Calculated properties

Formula; System; Theory; Remark; Isotropic ⁷⁵As hyperfine coupling a [MHz]; Axial ⁷⁵As hyperfine coupling b (A∥ = a + 2b) [MHz]
gallium monoarsenide (GaAs); Au substitutional on Ga, charge +1, spin 3/2, about C3v symmetry, nucleus: As with 3 Ga at 2.46 to 2.47 Å and 1 Au at 2.53 Å, 2.53 Å from the atom with the most spin; PBEsol on HSE06 geometries; "the ground state is unsure; not a gapped ground state in this method; the isotropic part lacks core polarization; in a test radical the isotropic part was over 25% off the all-electron value"; 38.8; 26.0